Computed values

When BeZnS$_{2}$ in Cm is calculated with PET-OMat-S (machine-learned potential), the Voigt–Reuss–Hill shear modulus is 43.33 GPa, the modulus of elasticity (Hill average) is 109.7 GPa, the Poisson's ratio (Voigt–Reuss–Hill average) is 0.266, the aggregate compressional wave velocity V$_{P}$ is 6.393 km/s, the transverse elastic wave velocity in the polycrystal is 3.610 km/s and the θ$_{D}$ from elastic constants is 462.3 K. We ran LDA on a (0 1 0)-oriented surface of AgGaSTe in Cc (8.4 Å slab) (remark: doubtful: it includes the strain energy of another functional's geometry) and found that its surface formation energy is 0.46 J m⁻². When a (10$\bar{1}$0)-oriented surface of RhCu$_{5}$ in R32 (7.6 Å slab) is calculated with HSE06 (remark: doubtful: it includes the strain energy of another functional's geometry), the surface formation energy is 1.65 J m⁻². We ran HSE06 on a slab cut parallel to the (100) plane of CaScTaIr$_{2}$ (thickness ≈ 9 Å) and found that its DOS near E$_{F}$ (about ±0.2 eV) is 0.668 states/eV per atom. When a (0 1 0)-oriented surface of cadmium metastannate (CdSnO$_{3}$) in P2$_{1}$/m (8.1 Å slab) is calculated with PBEsol, the EA is 5.16 eV. We ran rVV10 on selenium-site iodine in Bi$_{3}$SbSeTe$_{5}$ in R3m (substitution level 1/4) and found that its substitution energy E$_{sub}$ is -0.03 eV. We ran PBEsol on FrLiAg$_{2}$S$_{2}$ in C2/m and found that its directionally averaged hole effective mass (harmonic mean) is 0.649 m0, its Voigt–Reuss–Hill shear modulus is 6.49 GPa, its modulus of elasticity (Hill average) is 16.44 GPa, its highest zone-center phonon frequency of the computed cell is 559.7 cm-1, its median energy of optical excitations is 5.031 eV and its E$_{mix}$ (ref. FrLi$_{3}$S$_{2}$ and FrAg$_{3}$S$_{2}$, both P$\bar{3}$m1) is -20.40 meV per atom. We ran MEAM (force field) on the (100) surface of CoPd3 in I4/mmm (5.7 Å film) and found that its surface formation energy is 1.92 J m⁻².